Computed values

- C10H10Br4N2Zn [P2_1/c]: DFT (LDA) (remark: doubtful: it includes the strain energy of another functional's geometry) formation enthalpy -0.3 eV per atom
- F9 K3 Ni2 Zn1 [P6_3/mmc]: PBE+U formation enthalpy -2.7 eV per atom
- Ba2MgAs2 [Ibam]: DFT-HSE06 formation enthalpy -1.2 eV per atom
- Co1 Ge1 In2 O6 [R3]: DFT-r2SCAN formation enthalpy -1.7 eV per atom
- As1 C2 Hf4 In1 [P-6m2]: DFT-PBEsol formation enthalpy -0.9 eV per atom
- ordered TiCuGe0.5Si0.5Sb [P-4m2]: DFT-PBEsol formation enthalpy -0.3 eV per atom
- Ag3 Sn4 [R-3m]: vdW-DF2 (remark: doubtful: it includes the strain energy of another functional's geometry) formation enthalpy 0.4 eV per atom
- CuScS2 [P-4m2]: PET-OMat-S (machine-learned potential) formation enthalpy -1.2 eV per atom
- Au1 Bi1 O2 [P6_3/mmc]: DFT-PBEsol formation enthalpy -0.7 eV per atom
- Pt7 Ti1 [I4/mmm]: vdW-DF2 (remark: doubtful: it includes the strain energy of another functional's geometry) formation enthalpy -0.3 eV per atom
- Br6 Nb1 V1 [P-31m]: LAK (remark: doubtful: it includes the strain energy of another functional's geometry) formation enthalpy -1.4 eV per atom
- Nb1 Pt2 Se8 Sn1 [P2/m]: DFT-PBEsol (remark: doubtful: it includes the strain energy of another functional's geometry) formation enthalpy -0.4 eV per atom
- Ba4Hf3TiO11 [P4mm]: r2SCAN+rVV10 (remark: doubtful: it includes the strain energy of another functional's geometry) formation enthalpy -3.5 eV per atom
- Mo1 Nb6 Pd1 [Cmmm]: DFT-PBEsol formation enthalpy -0.1 eV per atom
- Mo1 S4 Sn1 [Cm]: optB86b-vdW formation enthalpy -0.6 eV per atom
- Ba2Ni2Pd2Sb3 [I-4m2]: DFT-PBEsol formation enthalpy -0.5 eV per atom
- Cr3 V2 [I4/mmm]: PET-OMat-S (machine-learned potential) formation enthalpy -0.1 eV per atom
- Hf3 Se9 Ta2 Te1 [P3m1]: rVV10 formation enthalpy -1.0 eV per atom
- GaSbSe3 [Cc]: DFT (LDA) (remark: doubtful: it includes the strain energy of another functional's geometry) formation enthalpy -0.3 eV per atom
- Al2 C1 Mo2 [P6_3/mmc]: DFT-PBEsol formation enthalpy -0.2 eV per atom
- Cd5 Mg1 Te7 Zn1 [R3m]: DFT-r2SCAN formation enthalpy -0.6 eV per atom
- AuMnS2 [P2/c]: DFT-PBEsol formation enthalpy -0.4 eV per atom
- ZnMgSe2 [Cm], Cm order: DFT-PBEsol formation enthalpy -0.9 eV per atom
- C2 Li1 O2 [C2/m]: DFT-r2SCAN formation enthalpy -1.2 eV per atom
- Pb3 S7 Zn4 [Cm]: WC (remark: doubtful: it includes the strain energy of another functional's geometry) formation enthalpy -0.6 eV per atom
- ordered Hf2Pt2Al0.5In0.5Sb [I-4]: DFT (LDA) (remark: doubtful: it includes the strain energy of another functional's geometry) formation enthalpy -1.0 eV per atom
- C2H4Sb4 [P2_1/c]: r2SCAN+D3(BJ) formation enthalpy 0.7 eV per atom
- ordered In0.4Ga0.6As0.4Sb0.6 [R3m]: GAM formation enthalpy -0.1 eV per atom
- Bi1 Cs1 Ge1 I6 [P312]: DFT-PBEsol formation enthalpy -0.9 eV per atom
- Pb2 Te3 Zn1 [Immm]: SevenNet-0 (machine-learned potential) formation enthalpy -0.3 eV per atom
- Al1 Cs1 Se3 [Cc]: DFT-PBEsol formation enthalpy -0.9 eV per atom
- Al4 Cu1 Ge2 Sc1 [R-3m]: PET-OMat-S (machine-learned potential) formation enthalpy -0.3 eV per atom